Simulation summary

orthorhombic Ga4GeO7 in Pmn21 by r²SCAN -> density 4.46 g/cm³, formation energy with respect to competing phases 142 meV/atom, atomization energy per atom 4.75 eV per atom
tetragonal Cu4MnTe4 in I-42m by r²SCAN -> net magnetic moment μ 0.4 Bohr magnetons per atom
LiNbO3-type ZnTiO3 in R3c, (01-15) surface by r2SCAN+U -> specific surface energy 1.2 J m⁻²
trigonal BiCo2O6 in P-31m by r2SCAN+U -> average volume per atom 10 A^3/atom
antiperovskite La3InO in Pm-3m by r²SCAN -> r2SCAN square-wire resistivity ρ (w = 8 nm, T = 300 K, any SOC correction included) 40.0 uOhm cm, electron transport relaxation time τtr at 300 K (Drude model, r2SCAN, incl. any SOC correction) 13.0 fs, Ziman resistivity ρe-ph at T = 77 K (r²SCAN plus SOC correction, if any) 4.82 uOhm cm, ħω_p (r2SCAN, incl. any SOC correction) 3.75 eV, relative increase in electron-phonon resistivity with temperature at 300 K in r²SCAN (spin-orbit correction included, if any) 0.359 % per K, maximum-to-minimum directional resistivity ratio from r2SCAN with any spin-orbit coupling correction 1.00
Sc3Sb2Se in Immm by r2SCAN+rVV10 -> incompressibility 77 GPa
cubic ZrIrBi in F-43m, start: r²SCAN by G₀W₀@r2SCAN -> minimum direct gap from r²SCAN-based G₀W₀ 0.76 eV, ΔEg (direct minus fundamental, G0W0 from r²SCAN) 0.00 eV
orthorhombic YBiCr2O8 in F222 by r2SCAN+U -> density 5.37 g/cm³, formation energy with respect to competing phases 48 meV/atom
tetragonal Mg4TeSe2S(201) surface in P-4m2 by r²SCAN -> specific surface energy 0.6 J m⁻²
V2BC in Cmcm by anisotropic Eliashberg theory in r2SCAN -> superconducting transition temperature from anisotropic Eliashberg theory with the r2SCAN functional 9.3 K
tetragonal AuInAl in P4/nmm by r²SCAN -> average volume per atom 21 A^3/atom
rhombohedral Li3H2 in R-3m by r2SCAN+rVV10 -> net magnetic moment μ 0.0 Bohr magnetons per atom
Rh2SnSi in Pmmn by r²SCAN -> incompressibility 168 GPa
KNaNb2O6 in Pm by G0W0 with the Bethe-Salpeter equation (from r2SCAN) (remark: estimated for the indirect exciton, with the direct one at 3.68 eV) -> theoretical optical energy gap from BSE on top of G0W0 3.28 eV
triclinic Au4Mo5O17 in P-1, non-spin-polarized by HSE -> theoretical min. direct gap 2.33 eV, density 5.95 g/cm³
tetragonal Gd2Mo2O7 in I41/a by r2SCAN+U -> modulus of rigidity 90 GPa, tensile modulus 234 GPa
Fe3B2 in P4/mbm by r²SCAN -> modulus of rigidity 159 GPa, tensile modulus 389 GPa
monoclinic Rb2WO4 in C2/m by strained cells' levels (r2SCAN, without spin-orbit coupling) -> electron deformation potential 1.4 eV
trigonal BiMn2O6 in P-31m by r²SCAN -> density 6.88 g/cm³, formation energy with respect to competing phases -7 meV/atom, atomization energy per atom 4.60 eV per atom, D(EF) 0.10 per eV per atom
tetragonal CuGa2AsS2 in I-4m2 by r2SCAN+rVV10 -> density 4.80 g/cm³, formation energy with respect to competing phases 39 meV/atom, atomization energy per atom 3.82 eV per atom
TcFe5 in P-3m1 by phonons alone in PBEsol, with the spins held in order, at 300 K -> resistivity due to electron-phonon scattering at 300 K 69.78 uOhm cm, electronic mean free path ℓ (300 K, phonon scattering only) 2.7 nm
rhombohedral TlCuF6 in R-3 by r2SCAN+U -> incompressibility 39 GPa
BaSi6N8 in Imm2, temperature: 300 by Boltzmann equation in PET-MAD, on a structure that the potential relaxed and DFT didn't -> average κL at 300 K (MLIP, BTE) 16.26 W/(m K), average isotopically pure lattice thermal conductivity at 300 K (BTE, machine-learning potential) 16.59 W/(m K), MLIP-predicted mean relative line width of the phonon modes at 300 K from the Peierls-Boltzmann equation 0.61 %, coherence (tunnelling) conductivity normalised to total κL at 300 K (BTE, MLIP force constants) 2.21 %, fractional four-phonon scattering rate Γ4/Γ_tot of heat-carrying phonons at 300 K from the Boltzmann transport equation (BTE) using an ML interatomic potential 8.0 %, MFP below which phonons contribute 50% of κ_lat at 300 K (ML potential, BTE) 25.2 nm
rhombohedral Nd2Fe15Co2 in R-3m by r²SCAN (remark: 4f moments left out) -> net magnetic moment μ 2.2 Bohr magnetons per atom